DFT results

Calculations on the reaction Ru(EtCp)(dmpd)* → Ru(cyclo[C(CH2CH3)CCHCHCH])(dmpd)* + H* on Ru(10-15) precovered with 1.2 dmpd per nm² (1.69 nm² cell, dmpd: 2,4-dimethylpentadienyl) with optB88-vdW//rev-vdW-DF2 (remark: the same calculation in rev-vdW-DF2 missed its lab check on clean surfaces' barriers) yield a reaction barrier measured from the adsorbed reactant of 0.33 eV and an apparent activation energy relative to the gas-phase reactant of -1.80 eV.
Calculations on the (Cl_C + Mg_Si) complex in 4H-SiC in P6_3mc (4H polytype, charge -1, on the C site with 4 Si at 1.88 to 1.90 Å and the Si site with 4 C at 1.88 to 1.89 Å, atom: Cl with 3 Si at 2.20 to 2.60 Å and 1 Mg at 2.30 Å, part of the defect) with PBEsol ΔSCF on r²SCAN geometries (remark: such values missed their lab check, which had only other elements) yield a Cl 2p binding energy minus that of chlorine substituting for carbon in charge state +3 of -2.04 eV.